Y₁₂Mg₃Pd₂ (I4/mmm); r2SCAN; magnetic moment 0.1 μB/atom
CuNi₂F₆ (P4₂/mnm); r2SCAN; magnetic moment 0.0 μB/atom
defect stannite HgIn₂Te₄; r2SCAN; magnetic moment 0.0 μB/atom
K2MnF5 (P4/mmm); r2SCAN+U+rVV10; magnetic moment 0.0 μB/atom
RaTiS₃ (C222₁); r2SCAN+rVV10; magnetic moment 0.0 μB/atom
Sc₂SnF₈ (Cmmm); r2SCAN+rVV10; magnetic moment 0.0 μB/atom
W₂Ni₂BeB (Pmn2₁); r2SCAN; magnetic moment 0.0 μB/atom
HgTaOF₄ (P1̄); r2SCAN+rVV10; magnetic moment 0.0 μB/atom
PbPtF₆ (R3̄m); PBE; magnetic moment 0.0 μB/atom
Ca₄Mg₇N₈ (P3m1); r2SCAN; magnetic moment 0.0 μB/atom
K₃Cu₃As₂ (R3̄m); HSE06; magnetic moment 0.0 μB/atom
Rb₂CuSb (Cmcm); HSE06; magnetic moment 0.0 μB/atom
EuTl (Pm-3m); r2SCAN; magnetic moment 0.0 μB/atom
PaB₄ (P4/mbm); r2SCAN; magnetic moment 0.0 μB/atom
KNiBO₃ (P2₁3); r2SCAN+U; magnetic moment 0.0 μB/atom
GdZnI₅ (C2/m); r2SCAN+rVV10; magnetic moment 0.0 μB/atom
HfFeH₈ (I4̄m2); PBE; magnetic moment 0.0 μB/atom
Cr₃B₂ (P4/mbm); PBE; magnetic moment 0.0 μB/atom
Li₄NiMoO₆ (C2); PBE; magnetic moment 0.2 μB/atom
K₂B₂S₃O₁₃ (C2); r2SCAN; magnetic moment 0.0 μB/atom
HgCdSe2 (P3221); r2SCAN+rVV10; magnetic moment 0.0 μB/atom
Zr₃Ti₂Zn₃ (P6₃/mcm); r2SCAN; magnetic moment 0.0 μB/atom
CsFe₂F₇ (Cmmm); r2SCAN+U; magnetic moment 0.0 μB/atom
Sr2SbF (Pmmn); r2SCAN; magnetic moment 0.0 μB/atom